Simulation summary

Co2Pt2PdNi (space group #99), +1.5% biaxial strain in the (001) plane
functional: PBEsol+SOC
density of states N(E) averaged over approximately EF ± 0.2 eV: 1.204 states/eV per atom
largest local spin magnetic moment μ_spin: 1.897 μ_B
max. abs. orbital moment on a single atom: 0.096 μ_B

MgIrLi2 (space group #139)
functional: DFT (LDA)
remark: doubtful
density of states N(E) averaged over approximately EF ± 0.2 eV: 0.432 states/eV per atom
Fermi velocity averaged over the Fermi surface: 4.936 10⁵ m/s